With r²SCAN+rVV10, we obtain for an N atom (in C12H35HfN4; bonded to 2 C and Hf) of reacted Hf(NEtMe)4 (turned into C12H35HfN4 (with H3 from the slab, on O)) on O/TiN(111) (1 ML in bulk-continuation N sites, 1/3 of the O present as OH) (adsorbed at an areal density of 0.62/nm²) (remark: an idealized termination; other products may be lower) an internuclear distance of the nitrogen-carbon bond of 1.45 angstrom, an internuclear distance of the nitrogen-hafnium bond of 2.08 angstrom and a vertical offset Δz from the highest non-H atom of the pre-adsorption surface of 4.3 angstrom.
Calculations on an N atom (in a molecule with no bond to the surface; bonded to 2 C and W; one of 2 alike) of intact adsorbed W(NtBu)2(NMe2)2 on (0001)-oriented α-Al2O3 with its surface hydroxylated to 15.3 bridging OH per nm² (adsorbed at an areal density of 0.73/nm²) with r²SCAN+rVV10 yield an internuclear distance of the nitrogen-carbon bond of 1.46 angstrom, an internuclear distance of the nitrogen-tungsten bond of 1.97 angstrom and a vertical offset Δz from the highest non-H atom of the pre-adsorption surface of 3.5 angstrom.